First-principles data

- cleavage of the Si–Ge bond by aqueous HF₂⁻ in the Si(GeH₃)(OH)₂-GeH₃ cluster model of SiGe, 3 further explicit waters, etchant at 1 mol/L, associative path: ωB97M-V/C-PCM//B3LYP-D4 (remark: this method missed its lab check) Gibbs energy of the reactant complex relative to the separated reactants (25 °C) 12.8 kJ/mol, Gibbs energy of the first transition state relative to the separated reactants (Si-F forms, 25 °C) 50.4 kJ/mol, Gibbs energy of the first intermediate relative to the separated reactants (adduct, 25 °C) 26.6 kJ/mol, Gibbs energy of the second transition state relative to the separated reactants (Si-Ge breaks, 25 °C) 31.9 kJ/mol, Gibbs energy of the second intermediate relative to the separated reactants (with the bond broken and a new group on the center, 25 °C) 11.7 kJ/mol, Gibbs energy of the third transition state relative to the separated reactants (H transfer, 25 °C) 31.8 kJ/mol